{"formula": "hexagonal InBiO2", "sg": "P6_3/mmc, no. 194", "case": "-2.4% (11-20) biaxial strain", "xc": "GGA-PBEsol", "remark": "doubtful", "energy relative to the unstrained cell [meV/atom]": 12.34}
{"formula": "trigonal HfZr2S2Se4", "sg": "P3m1, no. 156", "case": "pressurized to 1.5 GPa", "xc": "rVV10", "remark": "without LO-TO splitting", "highest zone-center phonon frequency [cm⁻¹]": 310}
{"formula": "MoPt", "sg": "Pmma", "case": "+1.2% shear strain between [010] and [001]", "xc": "MEAM (force field)", "energy relative to the unstrained cell [meV/atom]": 0.343, "shear stress [GPa]": 0.634}
{"formula": "rhombohedral ZnIn4N4S", "sg": "R3m, no. 160", "xc": "PET-OMat-S (machine-learned potential)", "formation energy [eV per atom]": -0.11}